Compound & Space group & Functional & Remark & Result \\
\hline
BaBi2 & P21/m, No. 11 & r2SCAN, intrinsic part, bands filled at 300 K & - & spin Hall conductivity in r2SCAN with the spin along its own flow 154 ħ/e S/cm; spin Hall conductivity in r2SCAN 178 ħ/e S/cm \\
Ca2Pt2Ag & Immm, No. 71 & r2SCAN, intrinsic part, bands filled at 300 K & - & spin Hall conductivity in r2SCAN with the spin along its own flow 326 ħ/e S/cm; spin Hall conductivity in r2SCAN 216 ħ/e S/cm \\
Te3Se & C2/m, No. 12 & r2SCAN, intrinsic part, bands filled at 300 K & - & spin Hall conductivity in r2SCAN with the spin along its own flow 180 ħ/e S/cm; spin Hall conductivity in r2SCAN -23 ħ/e S/cm \\
Hf5Bi4 & I4/m, No. 87 & r2SCAN, intrinsic part, bands filled at 300 K & without its moments & spin Hall conductivity in r2SCAN with the spin along its own flow 136 ħ/e S/cm; spin Hall conductivity in r2SCAN -408 ħ/e S/cm \\
Ca2In5Bi & P4/mmm & r2SCAN, intrinsic part, bands filled at 300 K & two meshes differ by 12 & spin Hall conductivity in r2SCAN with the spin along its own flow 12 ħ/e S/cm \\
InSn2Te3 & P-3m1, No. 164 & r2SCAN, intrinsic part, bands filled at 300 K & - & spin Hall conductivity in r2SCAN with the spin along its own flow 12 ħ/e S/cm; spin Hall conductivity in r2SCAN 44 ħ/e S/cm \\
In4GeSb2Te & I-42m, No. 121 & r2SCAN, intrinsic part, bands filled at 300 K & - & spin Hall conductivity in r2SCAN with the spin along its own flow 4 ħ/e S/cm; spin Hall conductivity in r2SCAN 5 ħ/e S/cm \\
Hf3AlC & Cmcm, No. 63 & r2SCAN, intrinsic part, bands filled at 300 K & - & spin Hall conductivity in r2SCAN with the spin along its own flow 24 ħ/e S/cm; spin Hall conductivity in r2SCAN -133 ħ/e S/cm \\
Hf2SnP & P63/mmc, No. 194 & r2SCAN, intrinsic part, bands filled at 300 K & - & spin Hall conductivity in r2SCAN with the spin along its own flow 84 ħ/e S/cm; spin Hall conductivity in r2SCAN -742 ħ/e S/cm \\
YZr3Ir2 & Pmc21, No. 26 & r2SCAN, intrinsic part, bands filled at 300 K & - & spin Hall conductivity in r2SCAN with the spin along its own flow 323 ħ/e S/cm; spin Hall conductivity in r2SCAN 21 ħ/e S/cm \\
Ta4NiAl & P4/mcc, No. 124 & r2SCAN, intrinsic part, bands filled at 300 K & - & spin Hall conductivity in r2SCAN with the spin along its own flow 43 ħ/e S/cm; spin Hall conductivity in r2SCAN -454 ħ/e S/cm \\
Hf4CuSi4 & C2/m, No. 12 & r2SCAN, intrinsic part, bands filled at 300 K & - & spin Hall conductivity in r2SCAN with the spin along its own flow 49 ħ/e S/cm; spin Hall conductivity in r2SCAN -455 ħ/e S/cm \\
In3SbTe2 & Immm, No. 71 & r2SCAN, intrinsic part, bands filled at 300 K & - & spin Hall conductivity in r2SCAN with the spin along its own flow 36 ħ/e S/cm; spin Hall conductivity in r2SCAN 86 ħ/e S/cm \\
La2Ir9B6 & P6/mmm & r2SCAN, intrinsic part, bands filled at 300 K & - & spin Hall conductivity in r2SCAN with the spin along its own flow 67 ħ/e S/cm; spin Hall conductivity in r2SCAN -227 ħ/e S/cm \\
Sc5Ir2Ga5 & Immm, No. 71 & r2SCAN, intrinsic part, bands filled at 300 K & - & spin Hall conductivity in r2SCAN with the spin along its own flow 249 ħ/e S/cm; spin Hall conductivity in r2SCAN -213 ħ/e S/cm \\
Nb3GaC & Cmcm, No. 63 & r2SCAN, intrinsic part, bands filled at 300 K & - & spin Hall conductivity in r2SCAN with the spin along its own flow 79 ħ/e S/cm; spin Hall conductivity in r2SCAN -541 ħ/e S/cm \\
Ti2P & P-62m, No. 189 & r2SCAN, intrinsic part, bands filled at 300 K & - & spin Hall conductivity in r2SCAN with the spin along its own flow 133 ħ/e S/cm; spin Hall conductivity in r2SCAN -174 ħ/e S/cm \\
Zr2SiAs3 & P-4m2, No. 115 & r2SCAN, intrinsic part, bands filled at 300 K & two meshes differ by 13 & spin Hall conductivity in r2SCAN with the spin along its own flow 4 ħ/e S/cm \\
Os2TaAl & Fm-3m, No. 225 & r2SCAN, intrinsic part, bands filled at 300 K & - & spin Hall conductivity in r2SCAN with the spin along its own flow 0 ħ/e S/cm; spin Hall conductivity in r2SCAN 63 ħ/e S/cm \\
HfZnAl & Imma, No. 74 & r2SCAN, intrinsic part, bands filled at 300 K & without its moments & spin Hall conductivity in r2SCAN with the spin along its own flow 69 ħ/e S/cm; spin Hall conductivity in r2SCAN 13 ħ/e S/cm \\
NaZnAl & Imma, No. 74 & r2SCAN, intrinsic part, bands filled at 300 K & two meshes differ by 31 & spin Hall conductivity in r2SCAN with the spin along its own flow 34 ħ/e S/cm \\
Ta3GaC & Cmcm, No. 63 & r2SCAN, intrinsic part, bands filled at 300 K & - & spin Hall conductivity in r2SCAN with the spin along its own flow 149 ħ/e S/cm; spin Hall conductivity in r2SCAN -1166 ħ/e S/cm \\
Sn3Te4 & R-3m, No. 166 & r2SCAN, intrinsic part, bands filled at 300 K & - & spin Hall conductivity in r2SCAN with the spin along its own flow 77 ħ/e S/cm; spin Hall conductivity in r2SCAN 65 ħ/e S/cm \\
Ta7B4C4 & Immm, No. 71 & r2SCAN, intrinsic part, bands filled at 300 K & - & spin Hall conductivity in r2SCAN with the spin along its own flow 52 ħ/e S/cm; spin Hall conductivity in r2SCAN -484 ħ/e S/cm \\
CaIr2GaSi & P4/nmm, No. 129 & r2SCAN, intrinsic part, bands filled at 300 K & - & spin Hall conductivity in r2SCAN with the spin along its own flow 170 ħ/e S/cm; spin Hall conductivity in r2SCAN 553 ħ/e S/cm \\
Hf2Ti2N3 & C2/m & r2SCAN, intrinsic part, bands filled at 300 K & - & spin Hall conductivity in r2SCAN with the spin along its own flow 137 ħ/e S/cm; spin Hall conductivity in r2SCAN -197 ħ/e S/cm \\
TiBi2H & R3m, No. 160 & r2SCAN, intrinsic part, bands filled at 300 K & - & spin Hall conductivity in r2SCAN with the spin along its own flow 136 ħ/e S/cm; spin Hall conductivity in r2SCAN 98 ħ/e S/cm \\
LuPdIn & P-62m, No. 189 & r2SCAN, intrinsic part, bands filled at 300 K & - & spin Hall conductivity in r2SCAN with the spin along its own flow 21 ħ/e S/cm; spin Hall conductivity in r2SCAN 317 ħ/e S/cm \\
pyrite-type PtBi2 & Pa-3, No. 205 & r2SCAN, intrinsic part, bands filled at 300 K & - & spin Hall conductivity in r2SCAN with the spin along its own flow 95 ħ/e S/cm; spin Hall conductivity in r2SCAN 673 ħ/e S/cm \\
Cu6ZnAl3 & P3m1 & r2SCAN, intrinsic part, bands filled at 300 K & - & spin Hall conductivity in r2SCAN with the spin along its own flow 76 ħ/e S/cm; spin Hall conductivity in r2SCAN 101 ħ/e S/cm \\
Hf3ZnN & Cmcm, No. 63 & r2SCAN, intrinsic part, bands filled at 300 K & - & spin Hall conductivity in r2SCAN with the spin along its own flow 61 ħ/e S/cm; spin Hall conductivity in r2SCAN -86 ħ/e S/cm \\
Cu5Sn2Te7 & C2, No. 5 & r2SCAN, intrinsic part, bands filled at 300 K & - & spin Hall conductivity in r2SCAN with the spin along its own flow 81 ħ/e S/cm; spin Hall conductivity in r2SCAN 155 ħ/e S/cm \\